DFT results

Within LAK on r2SCAN geometries, an In atom (bonded to 6 O; 2.91 Å from the defect) at interstitial H (charge +1; as a hydroxyl; nearest metals Ga at 2.4 Å, Zn at 2.5 Å, Zn at 2.6 Å, Zn at 2.8 Å and Ga at 2.9 Å) in In-Ga-Zn oxide (amorphous, 1:1:2 metal atomic ratio) (remark: such values missed their lab check, which had only other elements; a learned potential made the glass) is found to have a ¹¹⁵In NQCC (C_Q) of -213 MHz. Within HSE06 on r2SCAN geometries, an In atom (bonded to 6 O; 3.52 Å from the defect) at an O vacancy holding two H (charge +2; as one H on metal and a hydroxyl; the missing O was bonded to 4 In; nearest metals In at 2.0 Å, In at 2.1 Å, In at 2.7 Å, In at 2.8 Å and In at 3.8 Å) in In2O3 (amorphous) (remark: such values missed their lab check, which had only other elements; a learned potential made the glass) is found to have a ¹¹⁵In NQCC (C_Q) of -84 MHz. Within HSE06 on r2SCAN geometries, an In atom (bonded to 7 O at 2.16 to 2.42 Å) in amorphous In-Ga-Zn oxide (In:Ga:Zn = 10:1:1) (defect-free, quenched sample 2) (remark: such values missed their lab check, which had only other elements; a learned potential made the glass) is found to have a ¹¹⁵In NQCC (C_Q) of -138 MHz. Within LAK on r2SCAN geometries, an In atom (bonded to 5 O; to 6 O without the defect; 3.67 Å from the defect) at interstitial H (charge -1; as a hydroxyl; nearest metals Ga at 2.5 Å, Ga at 2.7 Å, In at 2.7 Å, Zn at 2.7 Å and Ga at 2.8 Å) in amorphous InGaZnO4 (remark: such values missed their lab check, which had only other elements; a learned potential made the glass; it may ionize in a larger cell; metals trap two of the electrons, and in HSE06 such forms are almost never as stable as charge +1; includes a lasting rearrangement of the glass) is found to have a ¹¹⁵In NQCC (C_Q) of 311 MHz. An In atom (bonded to 6 O at 2.06 to 2.28 Å) in amorphous In-Ga-Zn oxide (In:Ga:Zn = 3:1:1) (defect-free, quenched sample 4) was studied in r²SCAN (remark: such values missed their lab check, which had only other elements; a learned potential made the glass), where its ¹¹⁵In NQCC (C_Q) equals 220 MHz and its asymmetry η_Q of the quadrupole coupling tensor equals 0.89. An In atom (neighbours O at 2.01, 2.08, 2.23 and 2.31 Å; H at 1.84 Å; nearest metal Ga at 3.10 Å; 1.84 Å from the defect) at an O vacancy holding two H (charge +2; as one H on metal and a hydroxyl; the missing O was bonded to 3 In; nearest metals In at 2.0 Å, In at 2.2 Å, In at 2.2 Å, Ga at 3.0 Å and Zn at 3.1 Å) in In-Ga-Zn oxide (amorphous, 4:2:3 metal atomic ratio) was studied in LAK on r2SCAN geometries (remark: such values missed their lab check, which had only other elements; a learned potential made the glass), where its ¹¹⁵In NQCC (C_Q) equals 301 MHz and its asymmetry η_Q of the quadrupole coupling tensor equals 0.88. An In atom (with a share of the trapped electrons; neighbours O at 2.11, 2.17, 2.28 and 2.58 Å; nearest metal In at 2.79 Å; 2.97 Å from the defect) at an O vacancy holding one H (charge -1; as H on metal; the missing O was bonded to 3 In and 1 Ga; nearest metals Ga at 1.6 Å, In at 2.3 Å, In at 2.6 Å, In at 3.0 Å and In at 3.6 Å) in amorphous InGaO_x (In/Ga = 3/1) was studied in r²SCAN (remark: such values missed their lab check, which had only other elements; a learned potential made the glass; it may ionize in a larger cell; metals trap two of the electrons, and in HSE06 such forms are almost never as stable as charge +1), where its ¹¹⁵In NQCC (C_Q) equals 249 MHz and its asymmetry η_Q of the quadrupole coupling tensor equals 0.73. Within r²SCAN, an In atom (bonded to 5 O; 3.31 Å from the defect) at interstitial H (charge -1; as H on metal; nearest metals In at 1.8 Å, In at 2.0 Å, In at 3.0 Å, Ga at 3.0 Å and Zn at 3.2 Å) in In-Ga-Zn oxide (amorphous, 2:1:2 metal atomic ratio) (remark: such values missed their lab check, which had only other elements; a learned potential made the glass; usually not the lowest form at this charge) is found to have a ¹¹⁵In NQCC (C_Q) of -177 MHz and an asymmetry η_Q of the quadrupole coupling tensor of 0.82.